Compound & Space group & System & Functional & Result \\
\hline
trigonal V$_{6}$Pb$_{2}$O & P$\bar{3}$m1 & - & PET-MAD-S 1.6 (machine-learned potential) & Hill-averaged shear modulus G$_{H}$ 42.16 GPa; Young's modulus (Voigt–Reuss–Hill average) 114.4 GPa; elastic modulus C$_{11}$ 162.6 GPa; elastic modulus C$_{12}$ 105.0 GPa; elastic modulus C$_{13}$ 108.4 GPa; elastic modulus C$_{33}$ 249.3 GPa \\
Rb2PbSe2 & Ibam & - & DFT (PBEsol) & m$_{h}$* (harmonic average over directions) 2.346 mₑ \\
monoclinic Ni$_{3}$AgSn$_{2}$Sb & Cm & (100) biaxial strain, ε = -1.5% & hybrid DFT (HSE06) & calculated E$_{gap}$ 0.00 eV \\
cubic LaCoZn$_{3}$ & Pm$\bar{3}$m & at p = 5 GPa & optB88-vdW+SOC & N(E) within ~0.2 eV of E$_{F}$ 0.770 states/eV per atom; max. atomic spin moment m$_{s}$ 0.001 μB \\